DFT results

Formula	Symmetry	System	Method	ΔE vs. the undeformed cell [meV/atom]	Uniaxial stress (tension positive) [GPa]
tetragonal sodium aluminum telluride (NaAlTe$_{2}$)	I4/mcm, #140	uniaxial [100] strain of +4.5%, laterally clamped	PBE+D4	4.170	1.106